{"compound": "gaseous GaH3(NH3)", "system": "name: amminetrihydridogallium", "method": "CCSD(T)//ωB97X-D3(BJ)", "remark": "not checked against measurements", "ionisation energy (vertical) [eV]": 10.07, "adiabatic ionization potential (cation consists of loosely bound fragments) [eV]": 8.65}
{"compound": "amorphous In-Ga-Zn oxide (In:Ga:Zn = 1:1:4)", "system": "hydroxyl's O at an O vacancy holding two H (charge +2)", "method": "HSE06 on r²SCAN geometries", "remark": "such values missed their lab check; a learned potential made the glass", "site-averaged magnitude of C_Q for ¹⁷O (4 sites) [MHz]": 5.68, "¹⁷O C_Q magnitude (min of 4 sites) [MHz]": 5.48, "maximum magnitude of the ¹⁷O quadrupolar coupling constant C_Q over 4 sites [MHz]": 5.91, "1σ spread in the magnitude of C_Q(¹⁷O) across 4 sites [MHz]": 0.19}
{"compound": "BCl3 adsorbed on Mo(110), with half a layer of O in threefold hollows (2×1)", "system": "coverage 0.89 per nm², intact", "method": "vdW-DF2", "remark": "not checked against measurements; at best metastable, as a reacted form is lower in r2SCAN+rVV10", "adsorbate binding energy E_b (more negative = stronger binding) [eV]": -0.42}
{"compound": "a-InGaZnO4", "system": "Ga atom (bonded to 4 O; 3.57 Å from the defect) at an O vacancy (charge 0; the missing O was bonded to 1 Ga and 2 Zn; nearest metals Ga at 1.5 Å, Zn at 1.5 Å, Zn at 2.2 Å, Ga at 3.2 Å and Ga at 3.6 Å)", "method": "r2SCAN meta-GGA", "remark": "not checked against measurements; a learned potential made the glass; with the core hole its sign may differ", "initial-state Ga 1s binding energy relative to the average for gallium in the defect-free film [eV]": -0.08, "Ga 1s binding energy shift in the initial-state approximation, relative to the same atom without the defect [eV]": 0.12}
{"compound": "the gas-phase reaction WOBr4 + NH3 → WOBr3(NH2) + HBr", "method": "r²SCAN-D4//PBE0-D3(BJ)", "remark": "not checked against measurements", "reaction enthalpy ΔH_r at T = 298 K [kJ mol⁻¹]": 28.1}
{"compound": "interstitial Mo in amorphous MoN", "system": "relaxed from the largest voids, site-averaged", "method": "r2SCAN meta-GGA", "remark": "a learned potential made the glass", "net atomic charge of Mo from Bader analysis, saddle point of the easiest hop [e]": 1.32, "V_Bader(Mo) at the lowest-barrier saddle point [Å^3]": 12.5, "magnetic moment on Mo at the transition state for the lowest-energy-barrier hop [μB]": 0.0, "distance from Mo to its nearest atom at the easiest hop's saddle [Å]": 2.00}
{"compound": "Al3Li", "space_group": "Pm-3m", "system": "Li randomly substituted for Al, c = 5.8/100 per lattice site, or 8% relative to Al sites only, static ions, directional average", "method": "r²SCAN + Kubo-Greenwood on PBEsol geometries", "remark": "not checked against measurements", "residual resistivity ρ_0 [μΩ·cm]": 17.2, "residual electrical resistivity normalized by defect concentration [μΩ cm per % of sites]": 3.0}
{"compound": "CCCHO* → CCCO* + H* on Ru(10-15)", "method": "RPBE//rev-vdW-DF2", "remark": "not checked against measurements", "ΔE_rxn (species adsorbed separately) [eV]": -0.23}
{"compound": "a shorted capacitor of wurtzite AlN (0001) between NbN(110) electrodes", "system": "8 cation planes thick, rock-salt NbN strained to fit the film, abrupt single-domain model, planes counted from the interface that the polarization points away from", "method": "r²SCAN+rVV10", "remark": "not checked against measurements", "DOS at the Fermi level in cation layer 7 [per eV per cation]": 0.0026, "DOS at the Fermi level in cation layer 8 [per eV per cation]": 0.013}
{"compound": "Ir deposition on an Ir(111) substrate by thermal ALD with sequential exposures to IrH(PF3)4 and then O3", "system": "doses: 10 Pa for 2 s then 100 Pa for 10 s, with 5 s purges", "method": "a mean-field microkinetic model on optB88-vdW//rev-vdW-DF2 (worse than guessing on published processes)", "remark": "this model missed its lab check; saturation is unsure, as dense layers rebuild the surface", "lower bound of the atomic layer deposition temperature window, scanned over 50–400 °C [°C]": 50}
{"compound": "H-covered Si(001)-2×1", "system": "band of the Ge-H stretch of GeH bonded to Ge and two Si (2 modes per cell) at the reacting site before the step BH3(g) + H* → BH2* + H2(g) (at a surface Ge atom next to Ge), 2.4 nm² cell", "method": "r²SCAN+rVV10", "mean bond distance of the stretching bonds [Å]": 1.538, "axial component of the bond's Cartesian interatomic force constant [eV/Å²]": 15.2}
{"compound": "gaseous MoCl(OEt)⁻", "system": "sextet, anion of: chloro(ethoxo)molybdenum", "method": "ωB97M-V//ωB97X-D3(BJ)", "electronic energy difference E(quartet) − E(sextet) [eV]": 0.24}
{"compound": "gas-phase dissociation MoPhF5⁻ → MoF5 + Ph⁻", "method": "ωB97M-V//ωB97X-D3(BJ)", "remark": "not checked against measurements", "energy change on dissociation at 0 K [eV]": 4.17}
{"compound": "Si–H bond scission by OH⁻(aq) in the SiGe model cluster SiH2(GeH3)–H", "system": "with 3 extra explicit water molecules and 1 M etchant, via an associative route", "method": "ωB97M-V/C-PCM//B3LYP-D4", "remark": "this method missed its lab check", "effective activation Gibbs energy at 25 °C (maximum rise above the lowest preceding minimum, reactants included) [kJ mol⁻¹]": 65.2, "log10 of the reaction rate per bond in 1/s from the Eyring equation at 25 °C with 1 M etchant": 1.4}
{"compound": "substitutional Si on the Al site at the 180° domain wall lying in the (10-10) plane of wurtzite AlN", "system": "zigzag inversion domain boundary IDB*, -2% biaxial strain in the basal plane, charge state +1, one defect per 92 Å² of wall area", "method": "r²SCAN+rVV10", "shortest Si bond length at the most stable site at the domain wall [Å]": 1.74, "Bader atomic charge of Si in the minimum-energy configuration at the domain wall [e]": 3.18, "shortest bond length of Si in the energetically favoured domain [Å]": 1.75, "Bader charge of Si in its preferred domain [e]": 3.17}
{"compound": "Cu2O(100) with 5.6 bridging OH per nm² (a model of copper's native oxide)", "system": "reaction O-H* + WCl5 → O-WCl4* + HCl, 1.43 nm² cell, gas at 10 Pa", "method": "transition-state theory on optB88-vdW//r²SCAN+rVV10", "remark": "r2SCAN+rVV10 missed its lab check on sticking probabilities; a lower, reacted state exists; an electron probably moves on adsorption; includes a rearrangement of the surface; with estimated vibrations", "Arrhenius activation energy of the reaction from the adsorbed state at 250 °C [eV]": 0.28, "log10 of the first-order rate constant for reaction of the adsorbed species, in s⁻¹, at 250 °C": 10.7}